Computed values

A neutral vacancy on the Si sublattice (VSi) (site 2 of 2) in tetragonal ordered Ge0.5Si2.5N4 in I-4 (supercell size: 28 atoms) was studied in GGA-PBEsol, where its M_tot per cell equals 4 μB and its max. atomic spin moment ms equals 0.426 μB.